r²SCAN gives an O atom (bonded to 2 In, 1 Ga and 2 Zn; to 1 In, 1 Ga and 2 Zn without the defect; 2.54 Å from the defect) at an O vacancy holding one H (charge +1; as H on metal; the missing O was bonded to 3 In and 1 Ga; nearest metals Ga at 1.9 Å, In at 2.3 Å, In at 2.4 Å, In at 2.5 Å and In at 3.0 Å) in low-density amorphous structure of InGaZnO$_4$ at 5.53 grams per cubic centimetre (remark: such values missed their lab check; a learned potential made the glass) a quadrupole coupling C_Q of ¹⁷O of 0.85 MHz and a field-gradient asymmetry η of 0.51.